Computed values

* CaMgIn₂ in Fm-3m: PBEsol bulk modulus K 41 GPa
* Ta₂Nb₂CN₃ in Pmm2: PBEsol bulk modulus K 335 GPa
* Zn₅Cu₄ in I4/mmm: MACE-MPA-0 (machine-learned potential) bulk modulus K 101 GPa
* BiSb3O8 in C2: MACE-MPA-0 (machine-learned potential) bulk modulus K 74 GPa
* Mg₄IrAgGe₂ in P-6m2: PBEsol bulk modulus K 85 GPa
* CaMg₂PAs in P3m1: PET-OMAD-S (machine-learned potential) bulk modulus K 53 GPa
* La3H2FCl6 in Cm: HSE06+D3(BJ) bulk modulus K 34 GPa
* In₂Ga₅P₆Sb in R3m: PET-OMAD-S (machine-learned potential) bulk modulus K 68 GPa
* Co₂Al₂SnSi in Imma: MACE-MPA-0 (machine-learned potential) bulk modulus K 126 GPa
* HfSn2GeO8 in Cmm2: PBEsol bulk modulus K 207 GPa
* TiRh₂Zn in P4/mmm: HSEsol bulk modulus K 221 GPa
* magnesium molybdate in Cmcm: PBEsol bulk modulus K 62 GPa
* NaHgBiF₆ in P3: r²SCAN bulk modulus K 86 GPa
* Tl₂SrPbBr₆ in R3: SevenNet-l3i5 (machine-learned potential) bulk modulus K 18 GPa
* AgAuZnSiTe₄ in I-4: PET-OMat-S (machine-learned potential) bulk modulus K 43 GPa
* Al2B3As3Sb2 in Imm2: PBEsol bulk modulus K 89 GPa
* HfMo₃S₆Te₂ in P3m1: r²SCAN+D3(BJ) bulk modulus K 51 GPa
* Zr₂WTa₃ in R-3m: EAM (force field) (remark: doubtful: it relaxed to a cell whose proportions differ from the given one's by over 8%) bulk modulus K 157 GPa
* V₃Ta₅ in P4/mmm: PBEsol bulk modulus K 201 GPa
* Mg₆HfO₈ in Fm-3m: PET-OMat-S (machine-learned potential) bulk modulus K 126 GPa
* WNi₃Ga₂ in P4/mmm: PBEsol bulk modulus K 209 GPa
* Sc6CuP2 in P-62m: PBEsol bulk modulus K 90 GPa
* Ba₂Lu₂O₅ in Ima2: PBEsol bulk modulus K 98 GPa
* SrTiNiAs2 in I-4m2: PBEsol bulk modulus K 72 GPa